Relaxed structures from a DFT study of interstitial Li at the As core of the 90° Shockley partial in BAs (F-43m)

They can include metastable forms and reference structures, such as a clean host or a free molecule. Learned potentials proposed many of the starting structures, and made any amorphous part.

The defect in the dipole's cell (As288B288Li, charge +1), relaxed in r2SCAN:
577
Lattice="16.5858 -16.6472 0.0114 18.557 16.6472 -0.0169 0 0 13.5337" pbc="T T T"
As 17.335 -14.205 0.02
B 19.246 -13.494 0.022
As 13.289 -11.438 0.008
As 19.16 -11.423 0.014
B 15.242 -10.733 0.015
B 21.076 -10.703 0.01
As 9.279 -8.673 0.015
As 15.207 -8.651 0.011
As 21.044 -8.65 0.007
B 17.166 -7.963 0.012
As 17.182 -5.888 0.011
As 22.989 -5.917 0.003
B 24.934 -5.262 0.019
B 7.254 -5.167 0.009
B 13.265 -5.172 0.007
B 19.146 -5.202 0.008
As 24.964 -3.211 0.029
As 7.19 -3.076 0.002
As 13.343 -3.086 0.008
As 19.225 -3.128 0.009
B 3.215 -2.429 0.023
B 15.358 -2.414 0.009
B 21.197 -2.449 0
As 15.574 -0.34 0.022
B 0.989 0.354 0.031
B 17.559 0.352 0.004
As 17.791 2.423 0.009
As 29.995 2.374 0.008
As 6.494 2.488 0.005
As 12.064 2.553 0.023
B 25.815 3.017 0.031
B 19.78 3.118 0.005
B 31.935 3.131 0.004
B 14 3.177 0.009
As 25.842 5.136 0.014
As 14.076 5.226 0.008
As 19.885 5.193 0.006
B 16.019 5.902 0.005
B 21.867 5.877 0.008
B 27.833 5.851 0.001
As 10.252 7.975 -0.007
As 16.052 7.961 0.006
As 21.902 7.963 0.006
B 12.191 8.635 0.014
B 17.992 8.658 0.002
B 23.871 8.657 0.009
As 12.183 10.673 0.031
As 17.976 10.729 0
As 23.857 10.754 0.003
B 14.104 11.369 -0.005
B 19.912 11.431 0
As 19.838 13.508 0
B 15.942 14.175 -0.008
B 26.906 -2.586 0.107
As 2.991 -0.339 0.064
B 6.743 0.394 0.076
B 11.605 0.57 0.296
As 27.207 -0.592 0.407
B 9.952 0.564 0.991
As 29.487 -0.567 1.537
As 9.329 2.54 1.525
B 10.279 -5.12 1.647
As 10.304 -3.003 1.589
B 7.366 5.967 1.642
As 14.423 -14.221 1.689
B 16.345 -13.497 1.711
As 16.249 -11.425 1.701
As 22.044 -11.397 1.692
B 12.246 -10.769 1.685
B 18.183 -10.728 1.704
As 12.236 -8.658 1.693
As 18.143 -8.657 1.701
As 23.934 -8.651 1.678
B 8.286 -7.957 1.705
B 14.215 -7.964 1.703
B 20.084 -7.961 1.7
B 25.877 -8.006 1.695
As 25.874 -5.978 1.705
As 14.232 -5.869 1.705
As 20.098 -5.897 1.699
As 8.289 -5.833 1.695
B 16.216 -5.192 1.704
B 22.048 -5.219 1.696
As 22.112 -3.153 1.697
As 4.244 -3.102 1.717
As 16.296 -3.112 1.707
B 29.702 -2.59 1.694
B 24.064 -2.493 1.714
B 6.199 -2.364 1.728
B 12.388 -2.352 1.682
B 18.286 -2.426 1.7
As 18.481 -0.353 1.691
As 24.234 -0.41 1.681
B 20.483 0.342 1.667
B 33.234 0.34 1.681
B 14.696 0.365 1.725
As 14.899 2.44 1.702
As 20.74 2.411 1.689
As 3.645 2.454 1.705
B 28.852 2.985 1.682
B 16.861 3.125 1.701
B 22.775 3.077 1.69
B 5.521 3.195 1.687
B 11.179 3.305 1.684
As 28.822 5.124 1.689
As 16.963 5.197 1.697
As 22.852 5.168 1.695
As 11.205 5.308 1.692
B 24.852 5.837 1.713
B 13.142 5.934 1.698
B 18.924 5.891 1.697
As 13.159 7.969 1.705
As 18.963 7.966 1.695
As 24.873 7.958 1.701
B 15.089 8.654 1.697
B 20.921 8.663 1.695
As 15.073 10.708 1.696
As 20.909 10.746 1.694
B 16.993 11.415 1.692
B 22.862 11.457 1.695
As 16.921 13.482 1.685
B 18.83 14.197 1.69
As 18.621 16.288 1.696
B 27.804 -5.324 1.754
As 27.798 -3.298 1.797
As 12.73 -0.282 1.767
B 3.966 0.376 1.767
As 26.725 2.313 1.77
As 6.034 -0.266 1.867
B 26.192 0.281 1.936
As 9.847 -0.237 3.027
B 8.352 3.277 3.247
B 9.405 -2.297 3.29
As 32.282 -0.393 3.34
B 23.302 0.305 3.344
B 30.238 0.284 3.31
As 29.94 2.347 3.333
B 31.946 3.105 3.337
As 8.333 5.298 3.312
As 17.344 -14.206 3.4
B 19.25 -13.489 3.405
As 13.306 -11.411 3.352
As 19.158 -11.424 3.396
B 15.262 -10.731 3.393
B 21.077 -10.72 3.391
As 9.274 -8.671 3.395
As 21.042 -8.664 3.389
As 15.211 -8.65 3.393
B 17.17 -7.964 3.393
B 22.973 -7.982 3.376
B 11.246 -7.945 3.38
As 17.185 -5.889 3.393
As 22.974 -5.943 3.386
As 11.257 -5.826 3.367
B 24.915 -5.319 3.39
B 13.254 -5.157 3.397
B 19.146 -5.202 3.391
B 7.307 -5.107 3.397
As 24.928 -3.301 3.397
As 30.641 -3.215 3.407
As 13.311 -3.061 3.406
As 19.224 -3.13 3.389
As 7.297 -2.971 3.392
B 3.198 -2.434 3.4
B 15.342 -2.406 3.403
B 21.188 -2.446 3.385
As 21.349 -0.37 3.371
As 2.974 -0.342 3.414
As 15.554 -0.333 3.439
B 0.998 0.354 3.39
B 11.79 0.396 3.442
B 17.565 0.353 3.408
As 17.796 2.424 3.392
As 23.707 2.364 3.412
As 12.026 2.481 3.371
As 6.472 2.557 3.393
B 13.976 3.141 3.391
B 19.788 3.116 3.385
As 25.831 5.131 3.43
As 14.063 5.207 3.388
As 19.891 5.195 3.386
B 27.823 5.849 3.379
B 16.011 5.889 3.388
B 21.875 5.88 3.386
B 10.252 5.968 3.376
As 10.252 7.991 3.387
As 16.046 7.952 3.387
As 21.911 7.972 3.385
B 12.195 8.635 3.401
B 17.988 8.653 3.387
B 23.886 8.676 3.389
As 12.189 10.666 3.421
As 17.972 10.724 3.384
As 23.885 10.787 3.383
B 14.102 11.379 3.395
B 19.907 11.425 3.383
As 19.83 13.5 3.379
B 15.94 14.173 3.375
B 26.826 -2.598 3.505
B 25.802 3.011 3.47
B 6.925 0.562 3.693
As 26.512 -0.597 3.806
B 8.57 0.556 4.401
As 24.222 -0.566 4.929
As 9.19 2.521 4.926
As 10.292 -3.003 5.04
B 33.227 0.322 5.046
B 7.374 5.954 5.029
As 14.436 -14.246 5.088
B 16.349 -13.501 5.094
As 16.242 -11.429 5.091
As 22.042 -11.389 5.09
B 12.281 -10.703 5.088
B 18.178 -10.732 5.089
As 18.138 -8.661 5.087
As 23.938 -8.653 5.064
As 12.252 -8.626 5.079
B 8.284 -7.963 5.09
B 14.229 -7.953 5.085
B 20.079 -7.971 5.082
B 25.875 -7.989 5.087
As 25.874 -5.959 5.096
As 14.241 -5.866 5.083
As 20.089 -5.911 5.082
As 8.288 -5.84 5.085
B 27.809 -5.309 5.123
B 16.223 -5.191 5.084
B 22.033 -5.242 5.077
B 10.273 -5.122 5.066
As 22.081 -3.193 5.077
As 4.224 -3.122 5.084
As 16.306 -3.115 5.086
B 24.022 -2.579 5.073
B 29.661 -2.514 5.087
B 6.158 -2.368 5.082
B 18.295 -2.425 5.082
B 12.339 -2.347 5.12
As 18.493 -0.351 5.091
As 29.476 -0.421 5.056
B 20.473 0.347 5.071
B 3.846 0.371 5.12
B 14.579 0.371 5.144
As 14.884 2.439 5.09
As 20.727 2.418 5.083
As 3.642 2.46 5.088
B 16.858 3.121 5.082
B 22.745 3.099 5.084
B 28.899 3.068 5.097
B 5.526 3.214 5.09
B 11.129 3.176 5.058
Li 30.912 3.805 5.078
As 11.176 5.234 5.062
As 16.961 5.195 5.081
As 22.842 5.182 5.084
As 28.834 5.205 5.083
B 13.121 5.898 5.081
B 18.925 5.886 5.079
B 24.839 5.861 5.1
As 13.147 7.947 5.088
As 18.963 7.962 5.078
As 24.867 7.968 5.086
B 15.084 8.635 5.079
B 20.92 8.656 5.078
As 15.074 10.689 5.077
As 20.904 10.738 5.074
B 16.992 11.412 5.075
B 22.855 11.444 5.074
As 16.925 13.484 5.07
B 18.839 14.194 5.072
As 18.639 16.285 5.06
As 27.796 -3.279 5.159
As 5.8 -0.287 5.172
As 12.498 -0.258 5.241
As 26.957 2.336 5.165
B 27.525 0.298 5.325
As 8.676 -0.266 6.405
B 9.135 -2.327 6.664
As 21.427 -0.379 6.729
B 23.48 0.305 6.701
B 30.415 0.283 6.721
As 23.745 2.373 6.746
B 8.348 3.256 6.659
As 8.324 5.282 6.716
As 17.339 -14.207 6.793
B 19.249 -13.494 6.79
As 13.311 -11.404 6.828
As 19.16 -11.423 6.783
B 15.264 -10.726 6.788
B 21.076 -10.702 6.777
As 9.276 -8.667 6.786
As 15.211 -8.644 6.782
As 21.045 -8.649 6.775
B 11.252 -7.956 6.774
B 17.17 -7.961 6.78
B 22.981 -7.965 6.759
As 17.183 -5.886 6.779
As 22.989 -5.917 6.77
As 11.271 -5.847 6.751
B 24.934 -5.262 6.786
B 7.255 -5.168 6.777
B 13.266 -5.172 6.775
B 19.147 -5.201 6.775
As 24.964 -3.211 6.797
As 30.643 -3.231 6.763
As 7.19 -3.076 6.769
As 13.343 -3.085 6.775
As 19.225 -3.128 6.776
B 3.215 -2.43 6.79
B 15.358 -2.414 6.776
B 21.198 -2.449 6.767
As 32.359 -0.385 6.753
As 2.992 -0.339 6.831
As 15.574 -0.34 6.789
B 0.99 0.352 6.799
B 6.743 0.394 6.843
B 17.559 0.352 6.771
As 29.972 2.34 6.827
As 17.791 2.423 6.775
As 6.494 2.488 6.772
As 12.064 2.553 6.79
B 25.812 3.018 6.808
B 19.78 3.118 6.773
B 31.956 3.115 6.817
B 14 3.177 6.775
As 25.836 5.137 6.786
As 14.076 5.226 6.775
As 19.886 5.193 6.773
B 10.251 5.945 6.751
B 16.019 5.902 6.772
B 21.868 5.877 6.776
B 27.823 5.857 6.788
As 10.252 7.975 6.76
As 16.052 7.961 6.772
As 21.902 7.962 6.773
B 12.191 8.634 6.781
B 17.992 8.658 6.769
B 23.871 8.657 6.778
As 12.183 10.673 6.798
As 17.976 10.728 6.768
As 23.857 10.753 6.77
B 14.104 11.369 6.762
B 19.913 11.431 6.768
As 19.839 13.506 6.768
B 15.943 14.171 6.761
B 26.906 -2.587 6.875
B 11.605 0.569 7.063
As 27.208 -0.593 7.178
B 9.952 0.564 7.758
As 29.486 -0.568 8.318
As 9.328 2.54 8.291
As 23.934 -8.651 8.445
B 10.279 -5.12 8.417
As 10.304 -3.003 8.356
B 12.388 -2.352 8.449
As 24.234 -0.41 8.449
B 20.483 0.342 8.434
B 7.366 5.967 8.409
As 14.423 -14.221 8.497
B 16.345 -13.497 8.481
As 16.249 -11.425 8.481
As 22.044 -11.397 8.459
B 12.246 -10.768 8.495
B 18.183 -10.728 8.474
As 12.235 -8.658 8.471
As 18.143 -8.657 8.47
B 8.286 -7.957 8.479
B 14.215 -7.964 8.475
B 20.084 -7.961 8.467
B 25.876 -8.006 8.462
As 25.874 -5.978 8.472
As 14.232 -5.869 8.474
As 20.098 -5.898 8.467
As 8.289 -5.832 8.464
B 27.804 -5.325 8.521
B 16.216 -5.192 8.472
B 22.048 -5.219 8.463
As 22.112 -3.153 8.464
As 4.244 -3.102 8.484
As 16.296 -3.112 8.475
B 29.702 -2.59 8.465
B 24.064 -2.493 8.481
B 6.199 -2.364 8.496
B 18.286 -2.426 8.467
As 18.481 -0.353 8.458
As 12.73 -0.282 8.534
B 33.234 0.34 8.454
B 3.966 0.375 8.535
B 14.696 0.365 8.492
As 26.726 2.313 8.547
As 14.899 2.44 8.469
As 20.74 2.411 8.457
As 3.645 2.454 8.474
B 28.851 2.986 8.493
B 16.861 3.125 8.468
B 22.775 3.077 8.46
B 5.521 3.195 8.454
B 11.179 3.305 8.451
As 28.822 5.124 8.468
As 16.963 5.197 8.464
As 22.852 5.168 8.464
As 11.205 5.308 8.459
B 24.852 5.837 8.487
B 13.142 5.934 8.465
B 18.924 5.891 8.464
As 13.159 7.969 8.472
As 18.963 7.966 8.463
As 24.873 7.958 8.47
B 15.089 8.654 8.464
B 20.921 8.663 8.463
As 15.073 10.708 8.464
As 20.909 10.746 8.461
B 16.993 11.415 8.459
B 22.862 11.457 8.462
As 16.921 13.482 8.455
B 18.831 14.197 8.457
As 18.621 16.288 8.465
As 27.798 -3.298 8.566
As 6.034 -0.266 8.634
B 26.191 0.281 8.706
As 9.847 -0.236 9.794
B 8.351 3.277 10.014
B 22.973 -7.982 10.143
As 11.257 -5.827 10.136
B 9.405 -2.296 10.057
As 21.348 -0.371 10.138
As 32.279 -0.388 10.113
B 23.301 0.305 10.112
B 30.237 0.307 10.084
As 12.026 2.481 10.138
B 31.923 3.12 10.15
As 8.333 5.298 10.079
B 10.252 5.968 10.143
As 19.83 13.501 10.147
B 15.939 14.176 10.144
As 17.339 -14.204 10.173
B 19.248 -13.49 10.173
As 13.284 -11.445 10.171
As 19.159 -11.424 10.166
B 15.24 -10.739 10.166
B 21.077 -10.72 10.158
As 9.276 -8.676 10.166
As 15.207 -8.657 10.163
As 21.042 -8.664 10.156
B 17.166 -7.967 10.161
B 11.247 -7.945 10.157
As 17.183 -5.891 10.16
As 22.974 -5.943 10.153
B 24.915 -5.319 10.157
B 13.253 -5.156 10.165
B 19.145 -5.202 10.158
B 7.306 -5.106 10.165
As 24.928 -3.301 10.164
As 30.642 -3.214 10.176
As 13.311 -3.061 10.174
As 19.223 -3.131 10.156
As 7.297 -2.97 10.159
B 3.197 -2.433 10.167
B 15.342 -2.406 10.171
B 21.187 -2.446 10.152
As 2.973 -0.341 10.182
As 15.554 -0.333 10.206
B 0.997 0.356 10.158
B 11.79 0.396 10.209
B 17.565 0.353 10.175
As 17.796 2.424 10.159
As 23.709 2.364 10.181
As 29.964 2.382 10.151
As 6.471 2.557 10.16
B 25.805 3.01 10.247
B 13.976 3.141 10.158
B 19.788 3.116 10.152
As 25.837 5.13 10.202
As 14.063 5.207 10.155
As 19.89 5.195 10.153
B 27.832 5.844 10.166
B 16.011 5.889 10.155
B 21.874 5.88 10.154
As 10.252 7.991 10.154
As 16.046 7.952 10.154
As 21.911 7.972 10.152
B 12.195 8.635 10.168
B 17.988 8.653 10.154
B 23.886 8.676 10.157
As 12.189 10.666 10.188
As 17.972 10.724 10.151
As 23.885 10.787 10.151
B 14.102 11.379 10.163
B 19.907 11.426 10.151
B 26.826 -2.596 10.273
B 6.925 0.562 10.46
As 26.513 -0.595 10.577
B 8.569 0.556 11.168
As 24.222 -0.566 11.696
As 9.19 2.521 11.692
As 23.938 -8.653 11.831
As 12.252 -8.648 11.845
B 20.077 -7.971 11.849
As 14.239 -5.869 11.85
As 20.088 -5.911 11.849
B 22.033 -5.242 11.843
B 10.273 -5.121 11.833
As 22.081 -3.193 11.844
As 10.291 -3.002 11.807
B 24.022 -2.579 11.84
B 6.157 -2.368 11.849
B 18.294 -2.425 11.849
As 29.478 -0.416 11.822
B 20.472 0.347 11.838
B 33.223 0.344 11.814
As 20.727 2.418 11.849
B 16.857 3.121 11.849
B 11.129 3.176 11.825
As 11.176 5.234 11.829
As 16.961 5.195 11.847
As 28.876 5.177 11.85
B 13.121 5.898 11.847
B 18.924 5.887 11.845
B 7.374 5.954 11.796
As 18.962 7.962 11.844
B 15.084 8.635 11.845
B 20.92 8.656 11.845
As 15.074 10.689 11.844
As 20.904 10.738 11.841
B 16.992 11.414 11.842
B 22.854 11.444 11.841
As 16.924 13.486 11.837
B 18.837 14.198 11.839
As 18.633 16.29 11.827
As 14.396 -14.218 11.856
B 16.329 -13.505 11.861
As 16.237 -11.431 11.858
As 22.042 -11.389 11.857
B 12.277 -10.743 11.855
B 18.175 -10.734 11.856
As 18.137 -8.663 11.854
B 8.284 -7.963 11.857
B 14.222 -7.956 11.852
B 25.875 -7.989 11.854
As 25.874 -5.959 11.863
As 8.288 -5.84 11.852
B 27.809 -5.309 11.89
B 16.221 -5.192 11.851
As 27.797 -3.278 11.925
As 4.224 -3.121 11.851
As 16.306 -3.116 11.853
B 29.661 -2.51 11.854
B 12.339 -2.346 11.887
As 18.493 -0.352 11.858
As 5.799 -0.286 11.939
B 3.846 0.372 11.887
B 14.579 0.372 11.911
As 26.982 2.347 11.931
As 14.884 2.439 11.857
As 3.641 2.46 11.855
B 22.744 3.099 11.85
B 28.948 3.089 11.863
B 5.525 3.214 11.857
As 22.843 5.182 11.851
B 24.84 5.861 11.867
As 13.147 7.947 11.854
As 24.868 7.968 11.853
As 12.498 -0.258 12.008
B 27.528 0.306 12.091
As 8.676 -0.266 13.172
B 9.135 -2.327 13.431
B 8.348 3.256 13.426
B 11.252 -7.956 13.531
B 22.981 -7.965 13.526
As 11.271 -5.849 13.516
As 30.643 -3.231 13.528
As 21.427 -0.38 13.495
As 32.356 -0.381 13.513
B 23.48 0.305 13.467
B 30.413 0.302 13.482
As 23.747 2.373 13.51
As 8.324 5.282 13.483
B 10.251 5.945 13.518
